Computed values

## baddeleyite-type HfO$_2$, Hf-site Au, spin magnetic moments of 1 and 0 μB in charge states -2 and -3, respectively
HISS results
remark: it has rearranged away from the named sites; such values missed their lab check
vertical PL energy, conduction band electron captured by the defect at q = -2: 0.54 eV
vertical electron photoionization energy of the defect in charge state -3: 4.62 eV